First-principles data

| crystal | space group | system | theory | remark | result | experimental value |
|---|---|---|---|---|---|---|
| GaAlS$_{3}$ | Cmc2$_{1}$ | - | r2SCAN+D3(BJ) | - | mean atomic volume 19 Å³/atom | - |
| ordered Ge$_{0.9}$Si$_{0.1}$ | I-4 | - | r²SCAN | - | m$_{h}$* (harmonic average over directions) 0.074 m_0 | - |
| C$_{22}$H$_{12}$S$_{4}$ | P-1 | at p = 3 GPa | HSE06+D3 | - | longest S–neighbour distance in the first coordination sphere 1.733 Å; volume strain ε$_{V}$ -14.38 % | - |
| C$_{5}$H$_{4}$F$_{2}$OS$_{2}$ | C2/c | ε$_{biax}$ = +1.5% in the (100) plane, all other strains zero | RS-DDH | - | calculated smallest direct gap 6.464 eV | - |
| Li2PbF6 | R3 | - | LDA | doubtful: it includes the strain energy of another functional's geometry | E$_{form}$ -2.6 eV per atom | - |
| gamma-silicon nitride | Fd-3m | uniaxially strained by +1.6% along [110] | HSE | - | volumetric mass density 4.026 g/cm3; mean nearest-neighbor separation 1.800 Å; shortest N–neighbor distance in the first coordination shell 1.768 Å; longest N–neighbour distance in the first coordination sphere 1.885 Å; average lateral strain -0.253 % | unstrained Si3N4 (cubic spinel, Fd-3m): density = 4 g/cm³ (X-ray density, X-ray diffraction) |
| NaCu$_{2}$VS$_{4}$ | P-42m | - | vdW-DF3-opt1 | doubtful: it includes the strain energy of another functional's geometry | E$_{form}$ -0.8 eV per atom | - |
| PtAg | Pmmn | - | EAM (force field) | - | mean atomic volume 16 Å³/atom | - |
| AgPbSeBr | P4/nmm | - | rVV10 | - | density of electronic states g(E) within roughly 0.2 eV on either side of the Fermi level 0.219 states/eV per atom | - |
| C$_{4}$Br$_{4}$S$_{3}$ | P-1 | (010) biaxial strain, ε = +0.75% | r2SCAN+D3(BJ) | doubtful | m$_{h}$* (harmonic average over directions) 2.797 m_0 | - |
| Pd5NiGe4 | Pm | +0.75% uniaxial strain along [100] | r²SCAN | - | longest Pd–neighbour distance in the first coordination sphere 3.214 Å; average lateral strain -0.357 % | - |
| Ta$_{3}$Ru$_{3}$Cu$_{4}$ | P3m1 | - | MACE-MPA-0 (machine-learned potential) | - | mean atomic volume 15 Å³/atom | - |
| Pb$_{2}$Sn$_{2}$S$_{3}$Te | Cm | - | OFR2 | - | absorption edge at α = 10 μm⁻¹ 1.101 eV; 589 nm reflectivity 55.90 %; refractive index at a wavelength of 589 nm 5.317; absorption index k at 589 nm 2.885; refractive index at a wavelength of 193 nm 1.049; absorption index k at 193 nm 1.695 | - |
| InCuSb | F-43m | - | r²SCAN | - | Poisson's ratio (Voigt–Reuss–Hill average) 0.412; speed of sound (longitudinal, polycrystalline) 3.481 km s⁻¹; aggregate shear-wave velocity V$_{S}$ 1.345 km s⁻¹; θ$_{D}$ from the mean sound velocity 161.6 K | - |
| hexagonal tungsten(VI) oxide | P6/mmm | (11-20) biaxial strain, ε = +2% | HSE | - | calculated smallest direct gap 2.382 eV; energy difference ΔE with respect to the unstrained lattice 18.65 meV/atom; mean biaxial stress (tension positive) 10.06 GPa | unstrained WO3 (P21/c): smallest direct gap = 3.5 eV (direct optical gap, photoelectrochemical) |
| Y4Ti3O12 | R-3 | - | MACE-MPA-0 (machine-learned potential) | - | G$_{VRH}$ 80.20 GPa; Young's modulus (Voigt–Reuss–Hill average) 208.7 GPa; elastic stiffness coefficient c$_{11}$ 316.5 GPa; elastic stiffness coefficient c$_{12}$ 167.9 GPa; elastic stiffness coefficient c$_{13}$ 105.8 GPa; elastic stiffness coefficient c$_{33}$ 225.7 GPa | - |